We ran LAK on r2SCAN geometries on an In atom (bonded to 4 O and 1 H; to 5 O without the defect; 2.08 Å from the defect) at an O vacancy holding one H (charge +1; as H on metal; the missing O was bonded to 4 In; nearest metals In at 2.2 Å, In at 2.3 Å, In at 2.3 Å, In at 2.6 Å and In at 3.9 Å) in glassy In2O3 (remark: such values missed their lab check, which had only other elements; a learned potential made the glass) and found that its ¹¹⁵In quadrupolar coupling constant C_Q is -246 MHz.
When an In atom (bonded to 5 O and 1 H; to 6 O without the defect; 2.00 Å from the defect) at an O vacancy with one H 2.8 Å away (charge -1; as H on metal; the missing O was bonded to 2 In and 1 Zn; the metals nearest to the vacant site are In at 1.8 Å, Zn at 1.9 Å, In at 2.5 Å, Zn at 2.7 Å and In at 3.6 Å) in amorphous InZnO_x (In/Zn = 5/1) is calculated with r²SCAN (remark: such values missed their lab check, which had only other elements; a learned potential made the glass; it may ionize in a larger cell; metals trap two of the electrons, and in HSE06 such forms are almost never as stable as charge +1; the sign means little, as η is near 1), the ¹¹⁵In quadrupolar coupling constant C_Q is -96 MHz and the quadrupolar asymmetry parameter ηQ is 0.97.
When an In atom (bonded to 6 O; 3.92 Å from the defect) at interstitial H (charge -1; as H on metal; nearest metals In at 1.8 Å, Zn at 2.7 Å, In at 2.9 Å, In at 3.3 Å and Ga at 3.3 Å) in a-In–Ga–Zn–O with cation ratio In:Ga:Zn = 10:1:1 is calculated with r²SCAN (remark: such values missed their lab check, which had only other elements; a learned potential made the glass; the structure isn't a minimum in HSE06; usually not the lowest form at this charge), the ¹¹⁵In quadrupolar coupling constant C_Q is -195 MHz and the quadrupolar asymmetry parameter ηQ is 0.35.
When an In atom (bonded to 4 O; 3.05 Å from the defect) at an O vacancy holding two H (charge +2; as one H on metal and a hydroxyl; the missing O was bonded to 4 In; nearest metals In at 1.9 Å, In at 2.0 Å, In at 2.4 Å, In at 2.6 Å and In at 3.3 Å) in amorphous InZnO_x (In/Zn = 2/1) is calculated with r²SCAN (remark: such values missed their lab check, which had only other elements; a learned potential made the glass; includes a lasting rearrangement of the glass), the ¹¹⁵In quadrupolar coupling constant C_Q is -333 MHz and the quadrupolar asymmetry parameter ηQ is 0.43.
We ran r²SCAN on an In atom (bonded to 5 O; 3.73 Å from the defect) at an O vacancy holding one H (charge -1; as H on metal; the missing O was bonded to 2 Ga; nearest metals Ga at 1.9 Å, Ga at 2.3 Å, Zn at 2.6 Å, Ga at 2.9 Å and Zn at 3.0 Å) in a-In–Ga–Zn–O with cation ratio In:Ga:Zn = 1:4:1 (remark: such values missed their lab check, which had only other elements; a learned potential made the glass; metals trap two of the electrons, and in HSE06 such forms are almost never as stable as charge +1) and found that its ¹¹⁵In quadrupolar coupling constant C_Q is 183 MHz and its quadrupolar asymmetry parameter ηQ is 0.71.
When an In atom (bonded to 4 O; to 5 O without the defect; 2.87 Å from the defect) at an O vacancy (charge +2; the missing O was bonded to 2 In and 2 Ga; nearest metals Ga at 2.4 Å, In at 2.5 Å, Ga at 2.6 Å, In at 2.9 Å and In at 3.6 Å) in a-In–Ga–Zn–O with cation ratio In:Ga:Zn = 2:3:1 is calculated with LAK on r2SCAN geometries (remark: such values missed their lab check, which had only other elements; a learned potential made the glass), the ¹¹⁵In quadrupolar coupling constant C_Q is 303 MHz.
When an In atom (with a share of the trapped electrons; neighbours O at 2.10, 2.24 and 2.28 Å; nearest metal Ga at 2.63 Å; 2.55 Å from the defect) at interstitial H (charge -1; as a hydroxyl; nearest metals In at 2.6 Å, In at 2.6 Å, In at 2.6 Å, Ga at 2.8 Å and In at 2.9 Å) in amorphous InGaO_x (In/Ga = 2/1) is calculated with HSE06 on r2SCAN geometries (remark: such values missed their lab check, which had only other elements; a learned potential made the glass; it may ionize in a larger cell; metals trap two of the electrons, and in HSE06 such forms are almost never as stable as charge +1), the ¹¹⁵In quadrupolar coupling constant C_Q is -500 MHz and the quadrupolar asymmetry parameter ηQ is 0.36.
When an In atom (with a share of the trapped electrons; neighbours O at 2.16, 2.18, 2.18 and 2.29 Å; nearest metal Zn at 2.65 Å; 2.1 Å from the defect) at an O vacancy holding one H (charge -1; as H on metal; the missing O was bonded to 1 In and 3 Zn; nearest metals Zn at 1.6 Å, Zn at 1.9 Å, In at 2.1 Å, Zn at 2.5 Å and Zn at 3.1 Å) in amorphous In-Zn oxide (In:Zn = 1:5) is calculated with HSE06 on r2SCAN geometries (remark: such values missed their lab check, which had only other elements; a learned potential made the glass; it may ionize in a larger cell; metals trap two of the electrons, and in HSE06 such forms are almost never as stable as charge +1), the ¹¹⁵In quadrupolar coupling constant C_Q is -214 MHz and the quadrupolar asymmetry parameter ηQ is 0.29.
We ran r²SCAN on an In atom (bonded to 6 O at 2.12 to 2.30 Å) in amorphous InGaO_x (In/Ga = 1/5) (defect-free, melt-quenched sample 8) (remark: such values missed their lab check, which had only other elements; a learned potential made the glass; the sign means little, as η is near 1) and found that its ¹¹⁵In quadrupolar coupling constant C_Q is 191 MHz and its quadrupolar asymmetry parameter ηQ is 0.92.
We ran HSE06 on r2SCAN geometries on an In atom (bonded to 5 O at 2.08 to 2.24 Å) in amorphous InZnO_x (In/Zn = 1/3) (defect-free, melt-quenched sample 5) (remark: such values missed their lab check, which had only other elements; a learned potential made the glass; the sign means little, as η is near 1) and found that its ¹¹⁵In quadrupolar coupling constant C_Q is -143 MHz.
When an In atom (bonded to 6 O; 2.47 Å from the defect) at interstitial H (charge -1; as a hydroxyl; nearest metals In at 2.5 Å, In at 2.5 Å, In at 2.5 Å, Ga at 2.9 Å and Ga at 3.1 Å) in amorphous In-Ga oxide (In:Ga = 1:2) is calculated with LAK on r2SCAN geometries (remark: such values missed their lab check, which had only other elements; a learned potential made the glass; metals trap two of the electrons, and in HSE06 such forms are almost never as stable as charge +1; includes a lasting rearrangement of the glass), the ¹¹⁵In quadrupolar coupling constant C_Q is 176 MHz.
We ran HSE06 on r2SCAN geometries on an In atom (bonded to 6 O at 2.10 to 2.28 Å) in a-In–Ga–Zn–O with cation ratio In:Ga:Zn = 4:1:1 (defect-free, melt-quenched sample 5) (remark: such values missed their lab check, which had only other elements; a learned potential made the glass) and found that its ¹¹⁵In quadrupolar coupling constant C_Q is -216 MHz.
When an In atom (bonded to 6 O at 2.07 to 2.29 Å) (the lower in coupling of 2 such) in a-In–Ga–Zn–O with cation ratio In:Ga:Zn = 3:2:1 (defect-free, melt-quenched sample 5) is calculated with r²SCAN (remark: such values missed their lab check, which had only other elements; a learned potential made the glass), the ¹¹⁵In quadrupolar coupling constant C_Q is -269 MHz and the quadrupolar asymmetry parameter ηQ is 0.39.
We ran r²SCAN on an In atom (bonded to 5 O at 2.03 to 2.26 Å) in amorphous InGaO_x (In/Ga = 3/1) (defect-free, melt-quenched sample 6) (remark: such values missed their lab check, which had only other elements; a learned potential made the glass) and found that its ¹¹⁵In quadrupolar coupling constant C_Q is -258 MHz and its quadrupolar asymmetry parameter ηQ is 0.20.
We ran r²SCAN on an In atom (bonded to 4 O and 1 H; to 5 O without the defect; 2.09 Å from the defect) at an O vacancy holding one H (charge +1; as H on metal; the missing O was bonded to 2 In and 2 Zn; nearest metals Zn at 2.0 Å, In at 2.1 Å, In at 2.1 Å, Ga at 3.7 Å and Ga at 3.7 Å) in amorphous In-Ga-Zn oxide (In:Ga:Zn = 5:1:6) (remark: such values missed their lab check, which had only other elements; a learned potential made the glass; includes a lasting rearrangement of the glass) and found that its ¹¹⁵In quadrupolar coupling constant C_Q is -169 MHz and its quadrupolar asymmetry parameter ηQ is 0.17.
We ran r²SCAN on an In atom (bonded to 5 O at 2.05 to 2.21 Å) in a-In–Ga–Zn–O with cation ratio In:Ga:Zn = 5:1:3 (defect-free, melt-quenched sample 6) (remark: such values missed their lab check, which had only other elements; a learned potential made the glass) and found that its ¹¹⁵In quadrupolar coupling constant C_Q is -178 MHz and its quadrupolar asymmetry parameter ηQ is 0.62.
When an In atom (bonded to 6 O; 2.73 Å from the defect) at an O vacancy holding one H (charge -1; as H on metal; the missing O was bonded to 3 In and 1 Ga; nearest metals Ga at 1.7 Å, In at 2.0 Å, In at 2.4 Å, In at 2.7 Å and In at 2.9 Å) in amorphous InGaO_x (In/Ga = 1/1) is calculated with LAK on r2SCAN geometries (remark: such values missed their lab check, which had only other elements; a learned potential made the glass; the structure isn't a minimum in HSE06; it may ionize in a larger cell; metals trap two of the electrons, and in HSE06 such forms are almost never as stable as charge +1), the ¹¹⁵In quadrupolar coupling constant C_Q is -196 MHz.
We ran r²SCAN on an In atom (bonded to 6 O; 3.74 Å from the defect) at an O vacancy (charge +2; the missing O was bonded to 2 In and 1 Ga; nearest metals Ga at 2.1 Å, In at 2.2 Å, In at 2.3 Å, In at 3.1 Å and Zn at 3.4 Å) in amorphous In-Ga-Zn oxide (In:Ga:Zn = 3:1:1) (remark: such values missed their lab check, which had only other elements; a learned potential made the glass) and found that its ¹¹⁵In quadrupolar coupling constant C_Q is 169 MHz and its quadrupolar asymmetry parameter ηQ is 0.83.
We ran HSE06 on r2SCAN geometries on an In atom (bonded to 4 O and 1 H; to 5 O without the defect; 1.92 Å from the defect) at an O vacancy with one H 3.2 Å away (charge -1; as H on metal; the missing O was bonded to 3 In and 1 Ga; the metals nearest to the vacant site are Zn at 1.4 Å, In at 1.8 Å, In at 2.3 Å, Ga at 3.0 Å and Ga at 3.5 Å) in reduced-density amorphous InGaZnO4 (ρ = 5.53 g cm⁻³) (remark: such values missed their lab check, which had only other elements; a learned potential made the glass; metals trap two of the electrons, and in HSE06 such forms are almost never as stable as charge +1; includes a lasting rearrangement of the glass; the sign means little, as η is near 1) and found that its ¹¹⁵In quadrupolar coupling constant C_Q is 248 MHz.
When an In atom (bonded to 5 O and 1 H; to 6 O without the defect; 2.23 Å from the defect) at an O vacancy holding one H (charge +1; as H on metal; the missing O was bonded to 1 In, 1 Ga and 2 Zn; nearest metals Zn at 1.8 Å, Zn at 1.9 Å, In at 2.2 Å, Ga at 2.3 Å and Zn at 3.4 Å) in amorphous In-Ga-Zn oxide (In:Ga:Zn = 2:1:3) is calculated with HSE06 on r2SCAN geometries (remark: such values missed their lab check, which had only other elements; a learned potential made the glass), the ¹¹⁵In quadrupolar coupling constant C_Q is 352 MHz.
When an In atom (bonded to 6 O at 2.09 to 2.59 Å) in amorphous In-Zn oxide (In:Zn = 1:1) (defect-free, quenched sample 5) is calculated with HSE06 on r2SCAN geometries (remark: such values missed their lab check, which had only other elements; a learned potential made the glass), the ¹¹⁵In quadrupolar coupling constant C_Q is -250 MHz.
When an In atom (bonded to 5 O; 3.02 Å from the defect) at an O vacancy holding one H (charge +1; as H on metal; the missing O was bonded to 1 In and 2 Ga; nearest metals Ga at 1.7 Å, Ga at 2.2 Å, In at 2.3 Å, In at 3.0 Å and Zn at 3.4 Å) in a-In–Ga–Zn–O with cation ratio In:Ga:Zn = 2:1:1 is calculated with LAK on r2SCAN geometries (remark: such values missed their lab check, which had only other elements; a learned potential made the glass; the sign means little, as η is near 1), the ¹¹⁵In quadrupolar coupling constant C_Q is -193 MHz.